Computed values

cleavage of the Ge–Ge bond in Ge(GeH3)(OH)2-GeH3 (Ge cluster model) by F⁻ in aqueous solution, 1 further explicit water, etchant at 1 mol/L, associative path
functional: LC-ωPBE-D3(BJ)/SMD//B3LYP-D4
remark: this method missed its lab check; with so few waters the separated reactants lie too high, so the etchant seems too reactive
ΔG(separated reactants → reactant complex) at 25 °C: 1.7 kJ/mol
relative Gibbs energy of TS1 (Ge-F formation, 25 °C, separated reactants taken as zero): 28.0 kJ/mol
Gibbs energy change from the separated reactants to the first intermediate (adduct) at 25 °C: 17.5 kJ/mol
Gibbs free energy ΔG at 25 °C of the second transition state, in which the Ge–Ge bond breaks, referenced to infinitely separated reactants: 85.3 kJ/mol
Gibbs free energy of the second intermediate (bond cleaved, new group on the central atom) relative to the separated reactants at 25 °C: 79.4 kJ/mol
ΔG‡ for H transfer via TS3 measured from the separated reactants at 25 °C: 93.1 kJ/mol

hafnium carbide (HfC) (Fm-3m, No. 225), in shear on (111) along [11-2], other stresses relaxed
functional: DFT (r2SCAN)
remark: past the first instability in r2SCAN
τ_true(γ = 42%): 56.6 GPa
τ_true(γ = 45.5%): 56.0 GPa
τ_true(γ = 49%): 54.8 GPa

R3m phase of InGaZnO4 with antimony impurities occupying 4% of the zinc lattice sites (4.9×10²⁰ per cm³), crystal with Ga and Zn in separate layers, periodic array of neutral dopants, at the undoped r2SCAN lattice, site symmetry m, no spin-orbit coupling
functional: LAK on r2SCAN geometries
remark: not checked against measurements
dopant-induced VB edge shift (host-core reference): -0.032 eV
Bloch spectral weight of the VB edge: 90 %
percentage contribution of antimony to the valence band maximum (VBM): 0.0 %
doping-induced conduction band edge shift (aligned at the host cores): 0.242 eV
Bloch character retained by the conduction band edge: 73 %
Sb share of the CB edge: 8.7 %

zincblende BN, silicon–vacancy complex (SiB–VB), charge 0, spin 1, about Cs symmetry
functional: PBEsol on HSE06 geometries
N↑ − N↓ summed over all B atoms: 0.03 electrons
N↑ − N↓ summed over all N atoms: 1.96 electrons
N↑ − N↓ summed over all Si atoms: 0.01 electrons

zincblende GaP (F-43m, No. 216), substitutional oxygen impurity at the phosphorus site (OP), charge +1, C3v symmetry, local vibrational mode: the highest of 2 found about its light atoms, 2-fold degenerate
functional: PBEsol at r2SCAN's lattice
remark: may lie within the host's longitudinal optical band
harmonic wavenumber for a supercell of 64 lattice sites with single-k-point sampling: 397 cm-1

P-doped InAs (F-43m, 2.8×10²⁰ cm⁻³, 1.56% of As sites substituted), periodic array of neutral dopants, at the undoped r2SCAN+rVV10 lattice, no spin-orbit coupling
functional: LAK on r2SCAN geometries
remark: not checked against measurements
doped-to-undoped conduction band velocity ratio at the filling level for one electron per dopant, corrected for supercell band folding: 1
unfolded conduction-band spectral weight at the Fermi level expected for one electron per dopant: 100 %
proportion of conduction-band wavefunction weight on P sites at EF assuming one electron per dopant: 0.8 %
contribution of the replaced host atom to the conduction band before doping, at the Fermi level for one electron per dopant: 0.6 %

Si on Hf's site near the interface of monoclinic HfO2(001) on amorphous SiO2, 5.8 Å into the monoclinic HfO2 from interface 1, at a site bonded to 7 O
functional: hybrid DFT (HSE06)
remark: one site in one model; a metastable level; includes a wider rearrangement of the stack; involves a charge at which the stack's own anions bond to each other; its depth differs with its charge; this method missed its lab check
ε(+2/+1) − E_VBM (monoclinic HfO2): 1.46 eV
(+2/+1) CTL below the CBM of m-HfO2: 4.22 eV
(+2/+1) charge transition level above the VBM of amorphous SiO2: 2.02 eV
(+2/+1) charge transition level below the CBM of amorphous SiO2: 5.45 eV

niobium carbide (NbC) (Fm-3m, No. 225), boron in an interstitial position (B_i), most stable site, B next to 3 C and 1 Nb
functional: DFT (r2SCAN)
minimum B-C distance: 1.66 Å
minimum B-Nb distance: 2.09 Å
shortest distance from B to any Nb site of the undistorted host lattice: 1.62 Å

monoclinic HfO2, carbon–lanthanum complex (CO–LaHf), charge +3, at a 3-fold site of O, C1 symmetry, local vibrational mode: the 3rd highest of 3
functional: DFT (r2SCAN)
remark: may lie within the host's longitudinal optical band
fractional contribution to the kinetic energy of the mode from one oxygen atom located 1.30 Å from the defect carbon: 0.43
fractional contribution to the kinetic energy of the mode from one oxygen atom located 1.32 Å from the defect carbon: 0.40
mode kinetic energy fraction on the defect C: 0.13

Al(C2H5)2(CH3O) on Al-terminated D0₂₃-ZrAl3(110)
functional: rev-vdW-DF2
remark: some starts fell apart, so it may be short-lived
aluminum–oxygen bond length in the adsorbate: 1.88 Å
carbon–oxygen bond length in the adsorbate: 1.44 Å

4H-SiC (P63mc, No. 186), magnesium–carbon complex (Mg_Si–C_i), 4H polytype, charge -1, Cs symmetry, local vibrational mode: the only one, mainly a stretch of C-C
functional: RPBE at r2SCAN's lattice
wave number within the harmonic approximation: 1771 cm-1

first intermediate in the aqueous cleavage of the Sn-O bond of SnF3-OSi(OH)3 (a cluster model of a silicate of Sn) by F⁻, 3 further explicit waters, etchant at 1 mol/L, a path on which the metal first binds the new group; at this point: with the bond whole and a new group other than water on the metal
functional: B3LYP-D4/C-PCM
r(Sn–O_leaving): 2.004 Å

a free-standing (100) film of 4 cation layers cut from polar orthorhombic (Pca21) Hf0.5Zr0.5O2, polar axis c, Hf and Zr in alternate planes, in-plane lattice relaxed, with areas as cut, bare, faces named by its polarization as cut
functional: HSE06 on r2SCAN+rVV10 geometries
remark: not checked against measurements; the film left that phase as it relaxed, and what it became depends on the search; the k-mesh can miss a band edge
electron affinity E_vac − EC on the side with positive bound polarization charge: 3.13 eV
electron affinity (negative polarization face): 3.13 eV

OH-terminated α-cristobalite SiO2(101) with 4.9 single Si-OH groups per nm², band of the O-H stretch of hydrogen-bonded OH bonded to Si (the lower in wavenumber of 2 such; one mode per cell) at the reacting site after the step O-Ru(EtCp)* + N2H4 → O-Ru(NHNH2)* + EtCpH (earlier: Ru(EtCp)(dmpd) binds at O-H and loses dmpd as Hdmpd; dmpd = 2,4-dimethylpentadienyl), 1.6 nm² cell
functional: rev-vdW-DF2
remark: not checked against measurements; the product may have lower forms
IR intensity per cell with the field normal to the surface: 520 km/mol

bare W(110) surface, reaction NMe2* → MeN=CH2* + H* (ligand's decomposition on a metal; following HNMe2 → NMe2* + H), 1.13 nm² cell
functional: rev-vdW-DF2//r2SCAN+rVV10
remark: not checked against measurements
reaction energy (ΔE_rxn): -0.81 eV
reaction energy into the product at the optimal site identified: -0.91 eV

a-In-Ga-O (cation ratio In:Ga = 1:2), O atom (bonded to 3 Ga; 3.51 Å from the defect) at interstitial H (charge -1; as a hydroxyl; nearest metals Ga at 2.4 Å, In at 2.6 Å, Ga at 2.7 Å, Ga at 2.8 Å and Ga at 3.1 Å)
functional: LAK on r2SCAN geometries
remark: such values missed their lab check; a learned potential made the glass; metals trap two of the electrons, and in HSE06 such forms are almost never as stable as charge +1; includes a lasting rearrangement of the glass
¹⁷O NMR quadrupolar coupling parameter C_Q: 5.36 MHz

O vacancy near the interface of an amorphous SiO2 layer on a MoS2 monolayer, 3.2 Å into the amorphous SiO2 from interface 2, at a site bonded to 2 Si, Fermi level at the VBM of monolayer MoS2, against O2 molecules
functional: HISS
remark: one site in one model; not converged with the cell's size; not checked against measurements
formation energy of the defect with charge q = +2: 7.06 eV

Ge(100)-(2×1), with one H on each dimer atom, after adsorbing 0.8 HF per nm², 1.28 nm² cell
functional: r2SCAN+rVV10
remark: a rebuilt layer, which a real surface needn't reach; this method missed its lab check on level shifts
energy of the highest occupied electronic state in the slab's upper half, with the vacuum level at zero: -5.21 eV
LUMO level of the upper half of the slab relative to vacuum: -3.67 eV

bixbyite In2O3 (Ia-3, No. 206), aluminum–nitrogen complex (AlIn–NO), charge +2, spin 1/2, on the In site with 6 O at a mean 2.19 Å, about C1 symmetry, nucleus: In with 5 O at 2.16 to 2.19 Å and 1 N at 2.53 Å, 2.53 Å from the atom with the most spin
functional: hybrid DFT (HSE06)
remark: the isotropic part lacks core polarization
¹¹⁵In isotropic hyperfine constant: -74.4 MHz
b(¹¹⁵In) (A∥ = a + 2b): -1.93 MHz

a-In-Zn-O (cation ratio In:Zn = 5:1), O atom (neighbours In at 2.10 Å (which has 5 O), In at 2.13 Å (6 O), In at 2.25 Å (6 O), In at 2.42 Å (5 O); 3.06 Å from the defect) at an O vacancy with one H 3.6 Å away (charge 0; as H on metal; the missing O was bonded to 4 In; the metals nearest to the vacant site are In at 2.0 Å, In at 2.2 Å, In at 2.4 Å, In at 2.5 Å and In at 3.5 Å)
functional: LAK on r2SCAN geometries
remark: not checked against measurements; a learned potential made the glass; it may ionize in a larger cell; this form is never the stable one in HSE06
one-third of the trace of the ¹⁷O hyperfine tensor: -44.7 MHz
smallest-magnitude principal value of the ¹⁷O hyperfine tensor: -37.5 MHz
principal ¹⁷O hyperfine coupling constant of intermediate magnitude: -37.7 MHz
¹⁷O hyperfine coupling Azz (largest-magnitude principal value): -58.9 MHz

a-Ga-Zn-O (cation ratio Ga:Zn = 1:2), O atom (bonded to 1 Ga and 2 Zn; 3.05 Å from the defect) at an O vacancy holding one H (charge -1; as H on metal; the missing O was bonded to 1 Ga and 2 Zn; nearest metals Zn at 1.4 Å, Ga at 1.6 Å, Zn at 2.3 Å, Zn at 3.2 Å and Zn at 3.3 Å)
functional: LAK on r2SCAN geometries
remark: such values missed their lab check; a learned potential made the glass; metals trap two of the electrons, and in HSE06 such forms are almost never as stable as charge +1
¹⁷O NMR quadrupolar coupling parameter C_Q: 4.41 MHz

interstitial oxygen near the interface between amorphous HfO2 and the underlying amorphous Al2O3, 0.3 Å into the amorphous Al2O3 from interface 2, bonded to 2 Al + 1 Hf at charge 0, bonded to 2 Al + 1 Hf at charge -2, Fermi level at the VBM of amorphous HfO2, against O2 molecules
functional: DFT (r2SCAN)
remark: one site in one model; not checked against measurements
formation energy of the defect with charge q = 0: 0.23 eV
formation energy of the defect with charge q = -1: 1.73 eV

amorphous In-Zn oxide (In:Zn = 1:5), Zn atom (bonded to 4 O at 1.93 to 2.28 Å), defect-free, quenched sample 4
functional: LAK on r2SCAN geometries
remark: such values missed their lab check; a learned potential made the glass
⁶⁷Zn NQCC (C_Q): 25.6 MHz

a-In-Zn-O (cation ratio In:Zn = 1:3), O atom (neighbours Zn at 1.96 Å (which has 4 O), Zn at 2.02 Å (3 O), Zn at 2.09 Å (4 O), In at 2.23 Å (6 O); 2.58 Å from the defect) at interstitial H (charge -1; as H on metal; nearest metals Zn at 1.6 Å, Zn at 1.7 Å, Zn at 2.7 Å, In at 2.9 Å and Zn at 3.2 Å)
functional: r2SCAN ΔSCF
remark: not checked against measurements; a learned potential made the glass; usually not the lowest form at this charge; includes a lasting rearrangement of the glass; without the cell's charged background, about 0.2 eV higher per unit of positive charge
O 1s core-level binding energy shift relative to the O average in the defect-free film: -0.33 eV